## In2Al5As7 [R3m, no. 160], Pb substitutional on In (site 1 of 2), 1 out of 6
hybrid DFT (HSE06) results
remark: doubtful
calculated widest band gap in the vicinity of the Fermi level: 0.639 eV
total magnetic moment per cell: 0.998 Bohr magnetons
maximum site-projected spin moment: 0.141 Bohr magnetons

## Hf3SnO8 [C2/m]
hybrid DFT (HSE06) results
calculated widest band gap in the vicinity of the Fermi level: 4.510 eV
calculated HOMO-LUMO gap: 4.510 eV

## ordered CdS0.5Te0.5 [I-42d, no. 122]
DFT (LDA) results
calculated widest band gap in the vicinity of the Fermi level: 0.479 eV
calculated HOMO-LUMO gap: 0.479 eV

## ZrSn4S7Se3 [P3m1, no. 156], P substitutional on Se (site 1 of 3), 1 out of 9
DD-r2SCANH results
remark: doubtful: a missing or small moment may come from starting with too little spin, or none
calculated widest band gap in the vicinity of the Fermi level: 0.773 eV
total magnetic moment per cell: 0.000 Bohr magnetons
maximum site-projected spin moment: 0.000 Bohr magnetons

## KNbO3 [Amm2], Cs substituting for K, 16.7% Cs
DSH results
calculated widest band gap in the vicinity of the Fermi level: 4.867 eV
calculated HOMO-LUMO gap: 4.867 eV

## SnPtO4 [I41md], S substituting for O (next to 1 Pt and 2 Sn), 1 in 16
hybrid DFT (HSE06) results
calculated widest band gap in the vicinity of the Fermi level: 2.128 eV
calculated HOMO-LUMO gap: 2.128 eV

## Zn-kapellasite (H6Cu3ZnO6Cl2), neutral Zn on the Cu site, periodic cell with 36 atoms
GW (G₀W₀@r2SCAN) results
remark: doubtful
calculated widest band gap in the vicinity of the Fermi level: 3.654 eV

## Mg2SiO4 [Cmc2_1, no. 36], Co substitutional on Mg (6-fold site), x_Co = 5%
DFT (r2SCAN) results
calculated widest band gap in the vicinity of the Fermi level: 1.679 eV
calculated HOMO-LUMO gap: 1.679 eV
observed: undoped Mg2SiO4 (forsterite, olivine, Pnma): band gap = 8.8 eV (approximate)